HSE run on CsK2Lu3O6 (P63/mmc) finished: magnetization M = 0.00 μB per atom
HSE run on LaMnPO (P4/nmm) finished: magnetization M = 0.00 μB per atom
r2SCAN+rVV10 run on MnBr2·2H2O (C2/m) finished: magnetization M = 0.00 μB per atom
GGA-PBE run on Ti2TaB6 (P6/mmm) finished: magnetization M = 0.00 μB per atom
r²SCAN run on CoSbAs (P21/c) finished: magnetization M = 0.00 μB per atom
r2SCAN+rVV10 run on PrNdN2 (R-3m) (remark: 4f moments left out) finished: magnetization M = 0.00 μB per atom
r2SCAN+rVV10 run on NaZn13-type LaCu13 finished: magnetization M = 0.00 μB per atom
r²SCAN run on Cs3CoO4 (I-42m) finished: magnetization M = 0.00 μB per atom
r²SCAN run on MnFe2Co (P4/mmm) finished: magnetization M = 0.00 μB per atom
GGA-PBE run on NbW2Ni3B3 (Amm2) finished: magnetization M = 0.00 μB per atom
GGA-PBE run on Sr3Os2O9 (R-3m) finished: magnetization M = 0.00 μB per atom
r2SCAN+rVV10 run on Li3InCl6 (P1) finished: magnetization M = 0.00 μB per atom
r²SCAN run on Co4H (P-3m1) finished: magnetization M = 1.37 μB per atom
GGA-PBE run on Rh2VSi (I4/mmm) finished: magnetization M = 0.27 μB per atom
r²SCAN run on CaMnAs2 (P21/m) finished: magnetization M = 0.00 μB per atom
r²SCAN run on PbBi3O8 (C2) finished: magnetization M = 0.08 μB per atom
r²SCAN run on Ca2Co3Ge5 (Ibam) finished: magnetization M = 0.11 μB per atom
r²SCAN run on Ba2Zr5O9 (P4/mmm) finished: magnetization M = 0.00 μB per atom
r2SCAN+U run on MnGeF8 (C2/m) finished: magnetization M = 0.00 μB per atom
r²SCAN run on Lu6MnSn2 (P-62m) finished: magnetization M = 0.02 μB per atom
r²SCAN run on BiMnO4 (I41/amd) finished: magnetization M = 0.00 μB per atom
r2SCAN+rVV10 run on AuIrTeBr2 (P21/m) finished: magnetization M = 0.00 μB per atom
r²SCAN run on CsBH4S4 (Cc) finished: magnetization M = 0.00 μB per atom
r2SCAN+D4 run on Zn2VN3 (Cmc21) finished: magnetization M = 0.00 μB per atom
r²SCAN run on Lu2Ni14As3 (R32) finished: magnetization M = 0.12 μB per atom
GGA-PBE run on LaNi2B2C (I4/mmm) finished: magnetization M = 0.00 μB per atom
r²SCAN run on Fr2RbCdF5 (P4/mmm) finished: magnetization M = 0.00 μB per atom
HSE run on lithium tetrafluoroaurate (LiAuF4) (C2/m) finished: magnetization M = 0.00 μB per atom
r²SCAN run on bismuth cobaltite (BiCoO3) (I4/m) finished: magnetization M = 0.00 μB per atom
r²SCAN run on HgSb (Pbca) finished: magnetization M = 0.00 μB per atom
r²SCAN run on Ba3Ti2O6(O2) (Cm) finished: magnetization M = 0.00 μB per atom
r2SCAN+rVV10 run on CsZnScS3 (Cmcm) finished: magnetization M = 0.00 μB per atom